DFT results

* 12-cation-layer α-Al₂O₃(101̄0) slab (corundum, R3̄c) in vacuum, indexed on a 4.8 × 4.8 × 13.0 Å cell, with 2 H2O taken up on each face per 62 Å² cell: r2SCAN+rVV10 (remark: not checked against measurements) surface stress σs parallel to the 4.75 Å side of the cell (+ tensile, − compressive) -0.14 N/m, surface stress component perpendicular to the 4.75 Å axis (positive in tension) 0.80 N/m, absolute value of the shear surface stress τxy with x parallel to the 4.75 Å lattice vector 0.00 N/m